Relaxed structures from a DFT study of Zn on Al's site at the Al core of the 90° Shockley partial in AlAs (F-43m)

They can include metastable forms and reference structures, such as a clean host or a free molecule. Learned potentials proposed many of the starting structures, and made any amorphous part.

The defect in the dipole's cell (Al287As288Zn, charge +3), relaxed in r2SCAN:
576
Lattice="19.6482 -19.728 0.0167 22.0094 19.728 -0.0284 0 0 16.0645" pbc="T T T"
As 10.991 -10.28 0.012
As 17.978 -10.271 0.006
As 24.901 -10.25 0.003
Al 20.3 -9.451 0.004
Al 27.209 -9.449 0.005
As 20.337 -6.988 0.013
As 27.228 -6.998 0.012
Al 15.711 -6.155 0.008
Al 22.657 -6.16 0.01
Al 29.536 -6.208 0.029
As 15.834 -3.69 0.012
As 22.786 -3.697 0.011
As 29.601 -3.744 0.022
Al 18.202 -2.872 0.016
Al 25.109 -2.864 0
As 18.525 -0.423 0.027
Al 20.867 0.423 0.001
As 35.481 2.83 0
As 21.187 2.871 0.008
As 14.425 3.024 0.016
Al 23.523 3.709 0.001
Al 16.715 3.773 0.02
As 30.653 6.107 0.033
As 16.762 6.209 0.022
As 23.634 6.166 0.003
Al 12.176 7.024 -0.003
Al 19.063 7.009 0.01
Al 25.965 6.977 0.003
Al 32.991 6.957 -0.005
As 25.998 9.442 -0.005
As 12.161 9.451 0
As 19.07 9.458 0.011
Al 14.467 10.237 0.037
Al 21.372 10.281 -0.004
Al 28.326 10.256 0.002
As 21.323 12.74 -0.014
As 28.297 12.726 -0.021
Al 16.725 13.491 -0.002
Al 30.637 3.625 0.096
As 14.432 12.678 0.079
Al 31.919 -3.016 0.231
Al 13.986 0.634 0.297
As 32.477 -0.609 0.739
Al 11.66 0.69 1.421
As 34.779 -0.615 1.74
As 12.247 -3.568 1.909
As 28.843 -0.474 1.944
As 6.919 -0.436 1.935
Al 4.539 0.422 1.95
Al 24.357 0.426 1.942
Al 39.336 0.433 1.942
As 11.01 2.998 1.925
Al 6.487 3.775 1.927
As 22.021 19.306 1.937
As 16.99 -16.844 1.996
Al 19.3 -16.014 1.992
As 19.179 -13.559 2.003
As 26.072 -13.518 1.991
Al 14.479 -12.767 2.01
Al 21.485 -12.734 1.999
As 14.476 -10.282 2.01
As 21.452 -10.278 2.009
As 28.341 -10.267 2.014
Al 16.812 -9.452 2.015
Al 30.655 -9.506 2.021
Al 9.829 -9.431 2.023
Al 23.755 -9.444 2.011
As 30.642 -7.078 2.023
As 16.851 -6.978 2.027
As 23.786 -6.99 2.015
As 9.842 -6.933 2.005
Al 19.191 -6.163 2.022
Al 26.094 -6.18 2.014
Al 12.185 -6.078 1.973
As 5.009 -3.709 1.998
As 19.32 -3.698 2.033
As 26.191 -3.721 2.008
Al 35.148 -3.046 2.014
Al 7.335 -2.9 2.007
Al 21.664 -2.862 2.015
Al 28.498 -2.931 2.02
Al 14.698 -2.84 2.012
As 21.997 -0.411 2
As 4.238 2.873 1.97
As 17.764 2.87 2.031
As 24.69 2.873 1.998
Al 34.201 3.579 2.012
Al 20.076 3.706 2.024
Al 27.06 3.674 2.003
Al 13.28 3.858 1.987
As 27.14 6.142 2.007
As 34.152 6.075 1.994
As 20.178 6.162 2.018
As 13.312 6.274 2.021
Al 29.486 6.946 2.044
Al 8.717 7.03 1.981
Al 15.628 7.016 2.028
Al 22.49 6.994 2.012
As 29.514 9.433 2.012
As 15.621 9.451 2.041
As 22.52 9.454 2.006
Al 17.92 10.265 2.02
Al 24.836 10.272 2.002
As 17.872 12.715 2.016
As 24.801 12.737 1.989
Al 20.162 13.55 1.996
Al 27.119 13.551 1.987
As 20.042 16.009 1.976
Al 22.328 16.847 1.963
Al 32.934 -6.298 2.128
As 15.198 -0.429 2.131
Al 17.503 0.418 2.077
As 31.768 2.778 2.151
As 32.888 -3.864 2.268
Al 31.076 0.41 2.475
As 11.54 -0.34 3.772
As 38.123 -0.424 3.89
Al 27.691 0.414 3.9
Al 35.741 0.418 3.872
Al 7.556 0.653 3.946
Al 9.939 3.797 3.944
As 20.453 -16.853 4.001
Al 22.741 -16.013 3.998
As 15.681 -13.565 4.013
As 22.632 -13.564 4.009
Al 18.006 -12.74 4.01
Al 24.919 -12.726 4.008
As 10.993 -10.291 4.025
As 17.98 -10.277 4.018
As 24.885 -10.283 4.017
Al 20.301 -9.456 4.018
Al 27.185 -9.479 4.019
Al 13.315 -9.418 4.012
As 20.339 -6.995 4.024
As 27.183 -7.046 4.023
As 13.338 -6.921 4.001
Al 29.498 -6.331 4.03
Al 22.656 -6.162 4.021
Al 8.672 -6.078 4.012
Al 15.698 -6.135 4.037
As 29.487 -3.915 4.012
As 36.285 -3.77 4.043
As 22.779 -3.703 4.021
As 8.689 -3.552 3.994
Al 3.789 -2.896 3.998
Al 18.184 -2.859 4.041
Al 25.098 -2.879 4.013
Al 11.132 -2.796 3.965
As 3.46 -0.434 3.964
As 25.385 -0.424 3.985
Al 1.124 0.423 3.966
Al 20.902 0.422 4.042
As 28.211 2.834 4.033
As 14.313 2.887 3.989
As 21.206 2.871 4.025
As 35.461 2.858 3.998
As 7.627 3.033 3.976
Al 16.636 3.701 4.027
Al 23.539 3.706 4.011
Al 37.802 3.701 3.971
As 9.868 6.228 3.988
As 16.725 6.155 4.034
As 23.648 6.168 4.014
Al 32.992 6.944 4.01
Al 12.167 7.042 4.024
Al 19.035 6.977 4.024
Al 25.978 6.988 4.013
As 19.057 9.432 4.023
As 12.15 9.469 4.028
As 26.019 9.46 4.007
Al 21.36 10.266 4.014
Al 28.349 10.289 4.013
As 21.316 12.727 4.004
As 28.348 12.78 3.993
Al 16.724 13.504 4.032
Al 23.621 13.547 3.995
As 23.498 16.009 3.975
Al 18.882 16.851 3.974
As 15.795 -3.662 4.059
As 18.546 -0.413 4.108
Al 13.999 0.432 4.076
Al 30.622 3.619 4.147
As 30.649 6.1 4.076
Al 14.471 10.221 4.055
As 14.448 12.652 4.095
Al 31.697 -3.04 4.272
As 31.18 -0.623 4.804
As 28.867 -0.62 5.78
As 34.81 -0.48 5.914
Al 39.293 0.422 5.909
Al 10.986 0.661 5.876
As 21.997 19.308 5.927
As 16.967 -16.851 6.008
Al 19.284 -16.021 6.01
As 19.168 -13.564 6.021
As 26.074 -13.515 6.022
Al 14.515 -12.726 6.024
Al 21.477 -12.74 6.021
As 14.491 -10.253 6.019
As 21.444 -10.284 6.028
As 28.342 -10.26 6.026
Al 23.747 -9.454 6.025
Al 9.828 -9.436 6.032
Al 16.825 -9.445 6.027
As 16.865 -6.98 6.031
As 23.771 -7.003 6.032
As 9.838 -6.939 6.021
Al 19.201 -6.164 6.034
Al 26.08 -6.211 6.034
Al 12.181 -6.093 6.024
As 26.151 -3.761 6.03
As 5.013 -3.709 6.001
As 19.331 -3.704 6.038
As 12.235 -3.588 6.03
Al 28.461 -3.039 6.009
Al 7.338 -2.892 5.979
Al 21.672 -2.867 6.033
Al 35.126 -2.942 6.033
As 6.91 -0.425 5.97
As 22.01 -0.419 6.045
Al 4.537 0.429 5.973
Al 24.338 0.437 6.014
As 4.241 2.878 5.988
As 17.742 2.87 6.038
As 24.674 2.882 6.027
As 11.017 3.041 6.002
Al 20.067 3.698 6.027
Al 27.03 3.696 6.02
Al 34.281 3.692 6.042
Al 6.491 3.779 6.028
Al 13.343 3.801 6.021
As 13.307 6.229 6.024
As 20.174 6.158 6.031
As 27.131 6.158 6.027
As 34.201 6.155 6.017
Al 8.718 7.035 5.996
Al 15.621 7.001 6.045
Al 22.49 6.987 6.022
As 22.52 9.449 6.02
As 29.509 9.446 6.027
Al 17.919 10.248 6.031
Al 24.838 10.267 6.014
As 17.879 12.695 6.028
As 24.802 12.734 6.001
Al 27.122 13.549 5.997
Al 20.161 13.552 6.009
As 20.037 16.014 5.986
Al 22.323 16.85 5.98
Al 30.651 -9.483 6.054
As 30.641 -7.052 6.059
Al 32.944 -6.29 6.115
Al 14.65 -2.804 6.079
Al 17.346 0.432 6.091
Al 29.474 6.966 6.06
As 15.617 9.439 6.061
As 32.908 -3.853 6.197
As 14.918 -0.34 6.208
As 31.948 2.832 6.169
Al 32.596 0.455 6.483
As 10.205 -0.455 7.856
Al 27.933 0.418 7.917
Al 35.965 0.397 7.876
As 20.453 -16.854 8.013
Al 22.746 -16.019 8.024
As 15.684 -13.559 8.034
As 22.64 -13.563 8.024
Al 18.008 -12.734 8.034
Al 24.922 -12.695 8.026
As 10.991 -10.28 8.046
As 17.978 -10.271 8.039
As 24.901 -10.25 8.031
Al 20.3 -9.451 8.038
Al 13.321 -9.435 8.033
Al 27.209 -9.448 8.037
As 20.337 -6.988 8.046
As 27.228 -6.998 8.043
As 13.357 -6.95 8.02
Al 8.61 -6.172 8.029
Al 15.711 -6.154 8.04
Al 22.656 -6.16 8.042
As 36.279 -3.792 8.021
As 8.526 -3.704 8.014
As 15.834 -3.689 8.044
As 22.785 -3.697 8.043
Al 3.808 -2.89 8.017
Al 10.857 -2.87 7.969
Al 18.202 -2.871 8.048
Al 25.109 -2.864 8.032
As 3.455 -0.434 7.98
As 25.545 -0.419 7.961
As 38.273 -0.434 7.955
Al 1.104 0.419 7.975
Al 20.866 0.424 8.032
Al 7.93 0.485 7.99
As 35.481 2.83 8.032
As 7.648 2.923 7.999
As 21.187 2.872 8.04
As 28.242 2.855 8.005
Al 23.523 3.709 8.033
Al 37.805 3.707 8.004
Al 9.882 3.848 8.016
As 23.634 6.166 8.035
As 9.864 6.264 8.005
Al 12.177 7.025 8.034
Al 19.064 7.01 8.042
Al 25.965 6.977 8.035
Al 32.991 6.957 8.028
As 25.998 9.442 8.027
As 12.161 9.452 8.033
As 19.071 9.458 8.043
Al 21.372 10.281 8.028
Al 28.326 10.256 8.035
As 21.323 12.74 8.019
As 28.297 12.726 8.013
Al 16.725 13.491 8.03
Al 23.629 13.556 8.01
As 23.51 16.018 7.988
Al 18.886 16.831 7.999
Al 29.536 -6.207 8.061
As 29.601 -3.743 8.054
As 18.523 -0.423 8.056
As 14.426 3.026 8.05
Al 30.637 3.625 8.128
Al 16.715 3.774 8.054
As 30.653 6.107 8.065
As 16.763 6.21 8.054
Al 14.468 10.238 8.07
As 14.433 12.678 8.112
Al 31.919 -3.016 8.263
Al 13.975 0.638 8.337
As 32.477 -0.609 8.772
Al 11.65 0.687 9.475
As 34.78 -0.615 9.772
As 12.246 -3.571 9.944
As 16.991 -16.844 10.028
Al 19.302 -16.016 10.028
As 19.181 -13.56 10.036
As 26.071 -13.513 10.019
Al 14.479 -12.766 10.043
Al 21.488 -12.736 10.035
As 14.475 -10.281 10.043
As 21.453 -10.279 10.041
As 28.341 -10.262 10.045
Al 16.811 -9.451 10.048
Al 23.756 -9.445 10.043
As 23.786 -6.99 10.046
As 9.84 -6.93 10.04
Al 26.094 -6.18 10.046
Al 12.183 -6.078 10.005
As 5.009 -3.714 10.034
As 26.191 -3.72 10.04
Al 35.149 -3.045 10.046
Al 7.325 -2.864 10.033
Al 21.663 -2.863 10.047
Al 14.695 -2.838 10.044
As 28.842 -0.474 9.976
As 6.926 -0.436 9.967
As 21.997 -0.412 10.031
Al 4.586 0.406 9.981
Al 24.357 0.426 9.974
Al 39.34 0.433 9.975
As 4.252 2.862 10.003
As 24.69 2.873 10.03
As 11.01 2.999 9.97
Al 34.201 3.58 10.044
Al 27.059 3.674 10.035
Al 6.502 3.777 10.002
Al 13.277 3.857 10.024
As 27.14 6.142 10.039
As 34.152 6.076 10.027
Al 8.714 7.035 10.018
Al 22.49 6.993 10.045
As 29.514 9.433 10.044
As 22.519 9.453 10.039
Al 24.835 10.27 10.034
As 17.873 12.716 10.048
As 24.799 12.734 10.022
Al 20.163 13.55 10.029
Al 27.117 13.552 10.022
As 20.043 16.01 10.008
Al 22.329 16.847 9.997
As 22.025 19.307 9.97
Al 30.655 -9.503 10.054
Al 9.828 -9.428 10.056
As 30.643 -7.076 10.055
As 16.851 -6.978 10.059
Al 19.191 -6.163 10.054
As 19.32 -3.698 10.064
Al 28.497 -2.931 10.052
Al 17.503 0.416 10.106
As 17.765 2.869 10.064
Al 20.076 3.705 10.056
As 20.178 6.162 10.051
As 13.314 6.274 10.056
Al 29.486 6.946 10.076
Al 15.629 7.017 10.061
As 15.622 9.452 10.073
Al 17.92 10.265 10.052
Al 32.935 -6.297 10.161
As 15.2 -0.429 10.162
As 31.768 2.778 10.183
As 32.889 -3.863 10.301
Al 31.075 0.411 10.508
As 11.572 -0.35 11.809
As 38.126 -0.423 11.923
Al 27.69 0.413 11.932
Al 35.743 0.418 11.904
As 20.458 -16.855 12.033
Al 22.753 -16.026 12.03
As 15.682 -13.565 12.045
As 22.637 -13.572 12.041
Al 18.008 -12.74 12.042
Al 24.923 -12.724 12.039
As 17.98 -10.277 12.05
As 24.885 -10.281 12.049
Al 20.302 -9.456 12.05
Al 13.314 -9.417 12.045
As 13.336 -6.92 12.034
Al 8.668 -6.062 12.044
As 29.487 -3.914 12.044
As 8.677 -3.544 12.026
Al 3.79 -2.89 12.03
Al 25.098 -2.879 12.045
Al 11.119 -2.798 11.996
As 3.473 -0.431 11.995
As 25.384 -0.424 12.017
Al 1.14 0.421 11.998
Zn 7.562 0.66 11.976
As 14.315 2.881 12.022
As 35.461 2.859 12.03
As 7.636 3.025 12.009
Al 23.539 3.706 12.043
Al 37.803 3.701 12.003
Al 9.902 3.812 11.975
As 9.876 6.243 12.019
As 23.647 6.168 12.047
Al 32.991 6.946 12.042
Al 25.978 6.988 12.045
As 26.019 9.459 12.039
Al 21.359 10.266 12.047
Al 28.349 10.291 12.045
As 21.316 12.726 12.036
As 28.349 12.779 12.025
Al 23.62 13.548 12.027
As 23.499 16.009 12.007
Al 18.883 16.852 12.006
As 10.992 -10.29 12.057
Al 27.184 -9.477 12.051
As 20.339 -6.995 12.056
As 27.183 -7.044 12.056
Al 29.498 -6.33 12.062
Al 22.656 -6.163 12.054
Al 15.696 -6.134 12.069
As 36.286 -3.768 12.075
As 15.794 -3.661 12.091
As 22.778 -3.704 12.053
Al 18.182 -2.859 12.073
As 18.547 -0.413 12.138
Al 14.003 0.424 12.113
Al 20.902 0.421 12.074
As 28.211 2.834 12.065
As 21.207 2.871 12.058
Al 16.634 3.699 12.06
As 30.648 6.1 12.108
As 16.725 6.154 12.067
Al 12.17 7.049 12.057
Al 19.035 6.977 12.057
As 19.057 9.431 12.055
As 12.155 9.475 12.061
Al 14.474 10.225 12.088
As 14.45 12.656 12.127
Al 16.726 13.505 12.064
Al 30.622 3.619 12.179
Al 31.698 -3.039 12.304
As 31.179 -0.623 12.836
As 28.867 -0.62 13.812
As 34.81 -0.48 13.945
Al 39.298 0.422 13.941
Al 10.922 0.666 13.876
As 16.968 -16.852 14.04
Al 19.286 -16.023 14.039
Al 21.48 -12.742 14.049
As 5.012 -3.715 14.03
Al 28.46 -3.039 14.042
Al 7.326 -2.858 14.017
As 6.915 -0.427 14
Al 4.58 0.411 14.003
Al 24.338 0.437 14.047
As 4.253 2.867 14.019
As 11.007 3.044 14.024
Al 6.502 3.783 14.016
Al 13.335 3.793 14.049
As 34.201 6.155 14.048
Al 8.714 7.039 14.022
Al 24.837 10.265 14.046
As 24.801 12.731 14.033
Al 27.119 13.549 14.026
Al 20.161 13.552 14.041
As 20.038 16.014 14.018
Al 22.324 16.85 14.01
As 22.002 19.308 13.957
As 19.17 -13.565 14.052
As 26.072 -13.508 14.058
Al 14.515 -12.726 14.056
As 14.491 -10.252 14.051
As 21.445 -10.285 14.06
As 28.342 -10.256 14.058
Al 23.748 -9.455 14.058
Al 30.651 -9.481 14.085
Al 9.827 -9.433 14.064
Al 16.826 -9.444 14.058
As 16.865 -6.979 14.063
As 23.771 -7.004 14.065
As 30.641 -7.05 14.092
As 9.836 -6.936 14.051
Al 32.945 -6.289 14.147
Al 19.201 -6.164 14.066
Al 26.08 -6.211 14.067
Al 12.178 -6.09 14.057
As 26.151 -3.761 14.063
As 19.33 -3.704 14.07
As 12.233 -3.586 14.061
Al 21.672 -2.867 14.065
Al 35.127 -2.942 14.065
Al 14.649 -2.805 14.112
As 22.009 -0.419 14.078
Al 17.352 0.429 14.125
As 17.743 2.868 14.07
As 24.674 2.882 14.059
Al 20.067 3.697 14.06
Al 27.03 3.696 14.052
Al 34.281 3.692 14.074
As 13.306 6.223 14.055
As 20.174 6.157 14.063
As 27.131 6.158 14.059
Al 15.619 6.999 14.077
Al 22.489 6.986 14.054
Al 29.474 6.967 14.092
As 15.616 9.437 14.093
As 22.519 9.448 14.052
As 29.509 9.446 14.059
Al 17.919 10.247 14.064
As 17.879 12.694 14.06
As 32.909 -3.852 14.23
As 14.932 -0.345 14.241
As 31.948 2.833 14.201
Al 32.596 0.455 14.514
As 10.199 -0.45 15.888
Al 27.933 0.418 15.949
Al 35.965 0.397 15.907
As 20.452 -16.854 16.044
Al 22.746 -16.019 16.034
As 8.525 -3.704 16.042
Al 3.808 -2.891 16.038
Al 10.855 -2.866 15.999
As 3.455 -0.434 16.006
As 25.546 -0.419 15.994
As 38.273 -0.434 15.985
Al 1.104 0.418 16.009
Al 7.922 0.484 15.98
As 7.644 2.924 16.013
As 28.242 2.855 16.038
Al 37.805 3.707 16.035
Al 9.877 3.849 16.035
As 9.862 6.265 16.032
Al 23.629 13.556 16.04
As 23.51 16.018 16.021
Al 18.886 16.83 16.031
As 15.684 -13.559 16.065
As 22.64 -13.563 16.056
Al 18.008 -12.735 16.064
Al 24.921 -12.695 16.055
Al 13.321 -9.434 16.065
As 13.357 -6.95 16.052
Al 8.61 -6.171 16.062
As 36.279 -3.791 16.053
